[PBEsol on HSE06 geometries] zinc-blende GaAs (F-43m), interstitial C, charge +1, spin 1/2, about C2v symmetry, nucleus: As with 1 C at 1.92 Å and 3 Ga at 2.46 to 2.61 Å, 1.92 Å from the atom with the most spin, mean of 2 alike (remark: the isotropic part lacks core polarization; in a test radical the isotropic part was over 25% off the all-electron value): isotropic ⁷⁵As hyperfine coupling a = -17.8 MHz, axial ⁷⁵As hyperfine coupling b (A∥ = a + 2b) = -7.59 MHz